Calculated properties

| compound | system | method | remark | binding energy of occupied level 9 (counted from the highest, with levels of like energy grouped) [eV] | binding energy of occupied level 10 (counted from the highest, with levels of like energy grouped) [eV] | binding energy of occupied level 11 (counted from the highest, with levels of like energy grouped) [eV] |
|---|---|---|---|---|---|---|
| gaseous SiMe3(SH) | name: trimethyl(sulfanyl)silane | G0W0@ωB97X-D3(BJ)//ωB97X-D3(BJ) | not checked against measurements | 22.1 | 22.3 | 23.3 |